BaPd6Au6 intermetallic in Immm
functional: r2SCAN
V/N: 18.2 Å^3/atom

Sc4RhZn3 in Pmmm
functional: r2SCAN
V/N: 18.0 Å^3/atom

C8H12Cd2O11 in P-1
functional: r2SCAN+rVV10
V/N: 9.0 Å^3/atom

HfFeB2 in Pnma
functional: r2SCAN
V/N: 10.4 Å^3/atom

La3(TeO6)(BO3) in P6_3
functional: r2SCAN
V/N: 14.0 Å^3/atom

CsNaSn2Br6 in R3
functional: r2SCAN+rVV10
V/N: 36.5 Å^3/atom

rubidium thallium lead bromide RbTlPbBr6 in P312
functional: r2SCAN+rVV10
V/N: 38.4 Å^3/atom

Mg6PdIn intermetallic in P4/mmm
functional: r2SCAN
V/N: 20.1 Å^3/atom

C20H12Cl2N2 in P-1
functional: r2SCAN+rVV10
V/N: 10.7 Å^3/atom

potassium rhodium fluoride K3RhF6 in C2/m
functional: r2SCAN
V/N: 16.7 Å^3/atom

Pt2AuZn3 in P4/mmm
functional: r2SCAN
V/N: 14.7 Å^3/atom

Ca5Sb2Te2 in Cmce
functional: r2SCAN+rVV10
V/N: 31.1 Å^3/atom

CH10Cl3MnNO2 in P2_1/c
functional: r2SCAN+U+rVV10
V/N: 10.9 Å^3/atom

lithium palladium indium oxide Li3PdIn2O6 in C2/m
functional: r2SCAN
V/N: 10.5 Å^3/atom

Ca3La2Pt2 intermetallic in C2/m
functional: r2SCAN
V/N: 31.0 Å^3/atom

ZnNi3(P2O7)2 in P21/c
functional: r2SCAN+U
V/N: 10.4 Å^3/atom

WPd12Al3 intermetallic in P4/mmm
functional: r2SCAN
V/N: 14.6 Å^3/atom

SrRh4Ga6 intermetallic in P-6m2
functional: r2SCAN
V/N: 16.6 Å^3/atom

Ti3Ni2IrGa3 intermetallic in P-62m
functional: r2SCAN
V/N: 14.1 Å^3/atom

CsRu(PO4)2 in P-3
functional: r2SCAN
V/N: 15.5 Å^3/atom

BiMnSe2Cl in C2/m
functional: r2SCAN+rVV10
V/N: 24.8 Å^3/atom

La3Ni7Cu2 intermetallic in R-3m
functional: r2SCAN
V/N: 15.3 Å^3/atom

YRhBi2 intermetallic in P4/nmm
functional: r2SCAN+rVV10
V/N: 24.3 Å^3/atom

lanthanum platinum telluride La2PtTe in R3m
functional: r2SCAN+rVV10
V/N: 31.1 Å^3/atom

TaPd2Pt8 intermetallic in C2/m
functional: r2SCAN
V/N: 15.4 Å^3/atom

C14H15NO3S in P21
functional: r2SCAN+rVV10
V/N: 9.6 Å^3/atom

LiCl·2H2O in P2_1/c
functional: r2SCAN+rVV10
V/N: 9.6 Å^3/atom

Ca2AuGeSi2 in Fmmm
functional: r2SCAN
V/N: 21.6 Å^3/atom

barium copper arsenide BaCu2As4 in Fddd
functional: r2SCAN
V/N: 22.3 Å^3/atom

Pt2Cm2O7 in Fd-3m
functional: r2SCAN
V/N: 12.7 Å^3/atom

Y3Mg3Ag2Al in P-62m
functional: r2SCAN
V/N: 23.7 Å^3/atom

Zr6CrAs2 in P-62m
functional: r2SCAN
V/N: 20.0 Å^3/atom